Task: estimate the hybrid DFT (HSE06) result for amorphous GeSiS (atomic ratio Ge:Si:S = 40:18:42) (remark: a learned potential made the glass).
Answer: calculated electronic band gap ignoring tail states 1.91 eV

Q: What does hybrid DFT (HSE06) give for amorphous GaTe (atomic ratio Ga:Te = 15:85) (remark: a learned potential made the glass)?
A: The calculated electronic band gap ignoring tail states is 1.15 eV.

Task: estimate the hybrid DFT (HSE06) result for amorphous SiAsSbS (atomic ratio Si:As:Sb:S = 11.5:24:11:53.5) (remark: a learned potential made the glass).
Answer: calculated electronic band gap ignoring tail states 2.66 eV

Task: estimate the hybrid DFT (HSE06) result for amorphous GeSbS (atomic ratio Ge:Sb:S = 29:15:56) (remark: a learned potential made the glass).
Answer: calculated electronic band gap ignoring tail states 2.39 eV

Q: What does hybrid DFT (HSE06) give for amorphous Ge25As20S55 (remark: a learned potential made the glass)?
A: The calculated electronic band gap ignoring tail states is 2.58 eV.

Q: What does hybrid DFT (HSE06) give for amorphous GeSiAsS (atomic ratio Ge:Si:As:S = 7:20:27:46) (remark: a learned potential made the glass)?
A: The calculated electronic band gap ignoring tail states is 2.65 eV.

Q: What does hybrid DFT (HSE06) give for amorphous GeSiSeS (atomic ratio Ge:Si:Se:S = 22:19:29.5:29.5) (remark: a learned potential made the glass)?
A: The calculated electronic band gap ignoring tail states is 2.61 eV.

Q: What does r²SCAN+D3 give for amorphous GeSiAsS (atomic ratio Ge:Si:As:S = 25:10:24:41) (remark: a learned potential made the glass)?
A: The calculated electronic band gap ignoring tail states is 1.82 eV.

Q: What does r²SCAN+D3 give for amorphous GeSiS (atomic ratio Ge:Si:S = 7:13:80) (remark: a learned potential made the glass)?
A: The calculated electronic band gap ignoring tail states is 2.46 eV.

Q: What does hybrid DFT (HSE06) give for amorphous As₃S₂ (remark: a learned potential made the glass)?
A: The calculated electronic band gap ignoring tail states is 2.21 eV.

Task: estimate the hybrid DFT (HSE06) result for amorphous Ge₂S₃ (remark: a learned potential made the glass).
Answer: calculated electronic band gap ignoring tail states 2.57 eV

Task: estimate the hybrid DFT (HSE06) result for amorphous GeSeS (atomic ratio Ge:Se:S = 18:14.8:67.2) (remark: a learned potential made the glass).
Answer: calculated electronic band gap ignoring tail states 3.05 eV

Task: estimate the hybrid DFT (HSE06) result for amorphous GeS₃ (remark: a learned potential made the glass).
Answer: calculated electronic band gap ignoring tail states 3.12 eV

Task: estimate the hybrid DFT (HSE06) result for amorphous GeSiAsS (atomic ratio Ge:Si:As:S = 18:14:27:41) (remark: a learned potential made the glass).
Answer: calculated electronic band gap ignoring tail states 2.21 eV

Task: estimate the hybrid DFT (HSE06) result for amorphous GeSiSe (atomic ratio Ge:Si:Se = 9:6:85) (remark: a learned potential made the glass).
Answer: calculated electronic band gap ignoring tail states 2.44 eV

Task: estimate the hybrid DFT (HSE06) result for amorphous GeTeSe (atomic ratio Ge:Te:Se = 34:24.4:41.6) (remark: a learned potential made the glass).
Answer: calculated electronic band gap ignoring tail states 1.69 eV